Sc,P-codoped polar orthorhombic Hf₀.₅Zr₀.₅O₂ (Pca2₁) with 3.12% Sc and 3.12% P on the cation sites (stress-free, one quasi-random Hf15Zr15ScPO64 cell, uniform polarization reversal with oxygen crossing the cation planes, through Pbcm) was studied in DFT-PBEsol (remark: not checked against measurements), where its activation barrier for ferroelectric switching equals 154.1 meV per formula unit, its energy difference between the reversed and initial states at fixed dopant positions equals 2.2 meV per formula unit and its switched charge density along c divided by two (Ps) equals 73.8 μC/cm2.
Within DFT-r2SCAN, Y,V-codoped polar orthorhombic ZrO₂ (Pca2₁) with 9.38% Y and 9.38% V on the cation sites (stress-free, one quasi-random Zr26Y3V3O64 cell, uniform polarization reversal with the polar and spacer layers swapping roles) (remark: not checked against measurements; the polar phase is strongly distorted) is found to have an activation barrier for ferroelectric switching of 20.1 meV per formula unit, an energy difference between the reversed and initial states at fixed dopant positions of 12.1 meV per formula unit and a switched charge density along c divided by two (Ps) of 35.1 μC/cm2.